Al(C2H5)2* + TaF5* → Al(C2H5)2F* + TaF4* step on the (110) surface of Al3Ta with Al termination / rev-vdW-DF2 (remark: this method missed its lab check; the top lies below the separated reactants or products) / activation energy Ea (reference: reactants adsorbed separately) -0.01 eV
free-standing (001) slab of polar orthorhombic (Pca21) HfO2 with 6 cation layers, polar axis c, 1×2 cell, with 2 × (OH⁻ added on the positive face and H⁺ added on the negative face), doped with 1 Al for Hf and 1 F for O per 52 Å² cell, dopants in the outermost cation layer at the polarization's negative face / LDA on r²SCAN+rVV10 geometries (remark: not checked against measurements) / solution energy (taking up corundum and HF and giving off monoclinic HfO2 and H2O) -1.603 eV per Al
amorphous InGaZnO4 surface at a coverage of 6.9 OH per nm², Cl atom (bonded to Mo) of intact adsorbed MoO2Cl2, adsorbed at an areal density of 0.86/nm² / PBEsol ΔSCF on r²SCAN+rVV10 geometries (remark: not checked against measurements; one small patch, and a learned potential made the glass; the surface is metastable, as it has a lower form; partly dissociated, with a bond stretched by over 18%; at best metastable, as a reacted form is lower; a bond of the surface opens) / Cl 2p3/2 core-level shift (CLS) from the line of Cl bound to Mo in gas-phase MoO2Cl2 -3.10 eV
the reaction MoF3* → MoF2* + F* on Si-terminated tetragonal MoSi2(112) / harmonic transition-state theory on RPBE//rev-vdW-DF2 (remark: further bonds break past the saddle) / log10 kf(200 °C) in s⁻¹ 12.8 / log10 kf(300 °C) in s⁻¹ 12.8 / log10 kf(400 °C) in s⁻¹ 12.8
Si(111), with one Br on each top Si atom, etch step (*Si)2SiBr2 + HBr(g) → (*Si)SiBr3 + *SiH (HBr breaking the Si-Si back bond; once the site has reacted with 1 HBr), 1.15 nm² cell / HSE06-D3(BJ)//r²SCAN+rVV10 (remark: r2SCAN+rVV10 missed its lab check on barriers; a barrierless path may exist; a higher saddle may lie on the way; includes the strain of a crowded layer; other bonds change too; the saddle covers only a later part of the step) / energy barrier from the adsorbed state 0.89 eV / relative energy of the transition state, with the separated reactants as zero 0.61 eV / overall activation barrier (maximum energy increase from any state to a subsequent one) 0.89 eV
Ga–P oxidation by HO2⁻(aq) in GaP modeled as the Ga(OH)2(H2O)-PH2 cluster, 3 more waters included explicitly, 1 mol dm⁻³ etchant, oxidation proceeds stepwise / LC-ωPBE-D3(BJ)/SMD//B3LYP-D4 (remark: this method missed its lab check; includes the metal's uptake of water; the metal may hold too few waters) / G(reactant complex) − G(separated reactants) at 25 °C -44.3 kJ/mol / Gibbs energy of the first transition state relative to the separated reactants (P-O forms and O-O breaks, 25 °C) 79.8 kJ/mol / Gibbs energy of the first intermediate relative to the separated reactants (with the bond whole and no new group other than water on the metal after the oxidant has split, 25 °C) -313.9 kJ/mol / Gibbs free energy of TS2 (2 H transfers) relative to the separated reactants at 25 °C -314.2 kJ/mol / Gibbs energy of the second intermediate relative to the separated reactants (with the bond whole and no new group other than water on the metal after the oxidant has split, 25 °C) -384.6 kJ/mol / Gibbs energy of the third transition state relative to the separated reactants (Ga-O forms, Ga-P breaks and 2 H transfers, 25 °C) -322.2 kJ/mol
CH4/ε-TaN(10-11) (N-terminated surface) / r²SCAN+rVV10//rev-vdW-DF2 (remark: the same calculation in rev-vdW-DF2 missed its lab check on binding energies) / ΔG of adsorption at 200 °C and a pressure of 10 Pa, harmonic adsorbate model 0.44 eV / ΔG of adsorption at 300 °C and a pressure of 10 Pa, harmonic adsorbate model 0.64 eV / ΔG of adsorption at 400 °C and a pressure of 10 Pa, harmonic adsorbate model 0.83 eV
adsorbate-free CoSi2(111) cut to expose an intact Si-Co-Si sandwich layer, surface Co atom (bonded to 7 Si, and to S of the adsorbate; 0.3 Å below the adsorbate-free surface's top heavy atom) beside intact adsorbed BuSH, adsorbed at an areal density of 0.91/nm² / r²SCAN ΔSCF on r²SCAN+rVV10 geometries (remark: its lab check passed, but had no case like this; its calibration, in a metal, may not carry over) / BE(Co 2p3/2) relative to the Fermi edge with single-line experimental calibration 778.39 eV
bare Cu(111) following bromine adsorption, 9.1 × 10¹⁴ cm⁻² Br added, surface area of 0.66 nm² per cell / rev-vdW-DF2//r²SCAN+rVV10 (remark: a rebuilt layer, which a real surface needn't reach; r2SCAN+rVV10 missed its lab check on level shifts) / work function Φ 6.42 eV / ΔWF vs. unmodified surface 1.37 eV
NO adsorbate on a clean TiO2(101) substrate (anatase phase), not dissociated, surface concentration 0.86E14 cm-2 / r²SCAN+rVV10 / shortest bond length between an N atom of the adsorbate and an Ti atom of the surface 2.46 Å / largest change in N-O bond length on adsorption -0.007 Å
CoSi (space group P2_13), N interstitial / DFT-PBEsol (remark: not checked against measurements; it's magnetic in only some functionals) / defect formation energy relative to the lowest-energy N site at the Co-rich limit where a native defect becomes spontaneous 0.78 eV / defect formation energy relative to the lowest-energy N site at the Si-rich limit where a native defect becomes spontaneous 0.86 eV / relative formation energy of N (most stable site = 0) at chemical potentials midway between the two limits 0.00 eV
zinc-blende SiC, substitutional Sr impurity at the C site, q = +4, n_def = 1 × 10²⁰ cm⁻³, no scattering by free carriers / r²SCAN + T-matrix and Boltzmann transport (remark: this method missed its lab check on dopants that give free carriers; rough, as an atom is too loosely held to be harmonic) / κL (300 K, defect mass perturbation only) 219 W/mK
(10-10)-oriented 180° domain wall in Al0.954Sc0.046N with the wurtzite structure, zigzag IDB* wall, 1 random configuration, cell size 216 sites / r²SCAN on r²SCAN+rVV10 geometries (remark: not checked against measurements) / domain wall energy 223 mJ/m² / average Peierls-type barrier for one-step motion of a flat domain wall 523 mJ/m²
a-SiO2 surface with OH coverage of 4.1 nm⁻², etch step (*O)SiF3 + HBr(g) → *OH + SiBrF3(g) (HBr breaking the last Si-O back bond; once the site has reacted with 2 HF), Si site with initial Si-F bond lengths of 1.56, 1.57 and 1.57 Å and Si-O of 1.60 Å, cleavage of the 1.60 Å bond, 1.45 nm² surface cell / rev-vdW-DF2//r²SCAN+rVV10 (remark: not checked against measurements; a better way to the gas may need less; one patch of a glass that a learned potential made; one site of one small amorphous model; the surface is metastable, as it has a lower form) / E_des of the gaseous product 0.36 eV
surface formed by adsorbing 10.6 Cl per nm² on clean NiSi(010) (Miller indices in the Pnma cell whose shortest axis is b), removal of one surface atom as Ni(g), surface area of 1.13 nm² per cell / rev-vdW-DF2//r²SCAN+rVV10 (remark: not checked against measurements; a rebuilt layer, which a real surface needn't reach; an upper bound; the starting surface has a lower form) / ΔE_removal at the most favorable site found, with any ligands drawn from the surface 5.51 eV
amorphous In-Ga-Zn oxide (In:Ga:Zn = 1:3:2), Ga atom (with a share of the trapped electrons; neighbours O at 1.84, 1.85 and 1.87 Å; nearest metal In at 2.70 Å; 1.59 Å from the defect) at an O vacancy (charge 0; the missing O was bonded to 2 In and 1 Ga; nearest metals Ga at 1.6 Å, In at 1.7 Å, In at 2.2 Å, Zn at 2.7 Å and Ga at 2.7 Å) / LAK ΔSCF on r²SCAN geometries (remark: not checked against measurements; a learned potential made the glass) / gallium 2p core-level binding energy minus its mean value in the film without defects -0.62 eV
a free-standing (-111) film of 6 cation layers cut from monoclinic (P21/c) ZrO2, bare, doped with 2 La for Zr and 1 O vacancy per 44 Å² cell, dopants in the middle layers / r²SCAN on r²SCAN+rVV10 geometries (remark: not checked against measurements) / energy of solution of lanthanum from hexagonal La2O3, forming monoclinic ZrO2 0.933 eV per La / magnitude of the dopant-induced change in the vacuum potential step across the slab 0.34 eV
elementary step H2O* + Br* → HBr* + OH* on W(110) / RPBE//rev-vdW-DF2 (remark: not checked against measurements) / reaction energy for separately adsorbed reactants and products 1.26 eV
gas-phase unimolecular decomposition of the RuCl(CO) cation to the RuCl cation and neutral CO / ωB97M-V//ωB97X-D3(BJ) (remark: not checked against measurements) / 0 K dissociation energy 1.39 eV
NbAl3 (space group I4/mmm), D022 structure, in tension along [110], other stresses relaxed / DFT-PBEsol / Cauchy stress at 1% tensile strain 2.99 GPa / Cauchy stress at 2.5% tensile strain 7.00 GPa / Cauchy stress at 5% tensile strain 12.6 GPa / Cauchy stress at 7.5% tensile strain 16.9 GPa / Cauchy stress at 10% tensile strain 20.3 GPa / Cauchy stress at 12.5% tensile strain 22.7 GPa
amorphous indium zinc oxide with an atomic In:Zn ratio of 1:1, O atom (bonded to 3 In; 2.79 Å from the defect) at interstitial H (charge -1; as H on metal; nearest metals In at 1.8 Å, In at 2.0 Å, In at 2.9 Å, In at 2.9 Å and In at 3.0 Å) / DFT-r2SCAN (remark: not checked against measurements; a learned potential made the glass; usually not the lowest form at this charge; without the cell's charged background, about 0.2 eV higher per unit of positive charge; with the core hole its sign may differ) / O 1s binding energy shift in the initial-state approximation, relative to the O mean in the pristine film -0.60 eV / O 1s binding energy shift without final-state effects, relative to the same atom in the absence of the defect -0.17 eV
gaseous SF5, name: sulfur pentafluoride / ωB97M-V//ωB97X-D3(BJ) / adiabatic IP 9.60 eV / electron affinity E(optimized neutral) − E(optimized anion) 4.11 eV
Ga dangling bond back-bonded to three N atoms near the interface of SiO2 on the polar faces of Al0.25Ga0.75N, 0.6 Å into the Al0.25Ga0.75N from interface 1, the metal face, (0001), of Al0.25Ga0.75N against SiO2, total charge 0, reaction: among the atoms of Ga• + HF, a step that breaks O-H and forms O-H / DFT-HSE06 (remark: one path at one site in one model; a more direct path may be much lower; not checked against measurements) / backward barrier 0.75 eV
aqueous [WOF(OH)2(H2O)2], distorted octahedral, doublet / ωB97M-V/SMD//B3LYP-D4 with no outer waters / q_IAO(W) 1.94 e / IAO-derived charge of ligand F -0.63 e / mean IAO charge of the aqua ligands 0.17 e / ⟨q_IAO⟩ of the OH ligands -0.47 e / IAO-derived charge on the oxo (=O) ligand -0.70 e / IAO charge on the most positive H 0.447 e
the reaction CH3C(CH)OH* → CH3C(CH)O* + H* on Ru(10-15) / optB88-vdW//rev-vdW-DF2 (remark: not checked against measurements) / reaction energy for separately adsorbed reactants and products -0.67 eV
gaseous GaH3(CO), name: carbonyltrihydridogallium / binary-encounter-Bethe (BEB) theory on Hartree-Fock orbitals with an ωB97M-V threshold (remark: not checked against measurements) / total electron ionization cross section at 100 eV 6.74 Å² / total electron ionization cross section at 200 eV 5.56 Å² / total electron ionization cross section at 500 eV 3.50 Å² / total electron ionization cross section at 1000 eV 2.22 Å²
a-HfO2 with a surface OH coverage of 6.7 per nm², reaction AlMe2(OiPr) → AlMe(OiPr)* + Me* (AlMe2(OiPr) = isopropoxodimethylaluminium), A = 1.19 nm² per cell / HSE06-D3(BJ)//r²SCAN+rVV10 (remark: not checked against measurements; one patch of a glass that a learned potential made) / reaction energy from the separated reactants to the adsorbed products -2.32 eV
AlMe3 adsorbed on amorphous Si3N4 with 4.3 NH2 and 4.3 NH per nm², not dissociated, surface concentration 0.86E14 cm-2 / r²SCAN+rVV10 (remark: one small patch, and a learned potential made the glass; the surface is metastable, as it has a lower form) / shortest bond length between an Al atom of the adsorbate and an N atom of the surface 2.04 Å / largest change in Al-C bond length on adsorption 0.038 Å
As dangling bond (backed by one Al, one Ga and one In) with added F near the interface of Al2O3 on As-terminated In0.5Ga0.5As(001), interface 2: In0.5Ga0.5As(001)/Al2O3, lower In0.5Ga0.5As face, As termination, 0.8 Å into In0.5Ga0.5As / DFT-r2SCAN (remark: one site in one model; a lower structure may be missing; the passivant doesn't stay bonded at the defect; the defect moves or rebonds away from this site; the same calculation in HSE06 missed its lab check) / Et − Ev (-1/-2), In0.5Ga0.5As 0.18 eV
Si dangling bond with back-bonds to two Si and one Ge near the interface between SiO2 and Si0.5Ge0.5(001) pseudomorphic to Si, 0.8 Å into the Si0.5Ge0.5 from interface 2, total charge 0, reaction: Si• + H2 → Si-H + H / r²SCAN + transition-state theory with a kT/h prefactor (remark: one path at one site in one model; the released atom ends up bonded, not free; the same calculation in HSE06 missed its lab check) / decadic logarithm of the forward rate constant in 1/s, corrected for zero-point energy, at 125 °C 1.2 / decadic logarithm of the forward rate constant in 1/s, corrected for zero-point energy, at 400 °C 6.2
a-InGaZnO (In:Ga:Zn = 2:3:1), O atom (neighbours Ga at 1.86 Å (which has 3 O), Zn at 1.89 Å (3 O), In at 2.11 Å (5 O); 2.09 Å from the defect) at an O vacancy holding one H (charge +1; as H on metal; the missing O was bonded to 2 In, 1 Ga and 1 Zn; nearest metals Ga at 1.8 Å, In at 2.1 Å, Zn at 2.5 Å, In at 2.5 Å and In at 3.6 Å) / HSE06 ΔSCF on r²SCAN geometries (remark: not checked against measurements; a learned potential made the glass; without the cell's charged background, about 0.2 eV higher per unit of positive charge) / oxygen 1s core-level binding energy minus its mean value in the film without defects 0.27 eV
electron-attachment-induced cleavage of vapor-phase SiHClBr into neutral SiHCl and the atomic bromine anion / B2GP-PLYP-D3(BJ)//ωB97X-D3(BJ) (remark: not checked against measurements) / thermochemical reaction threshold ΔE(0 K) -0.54 eV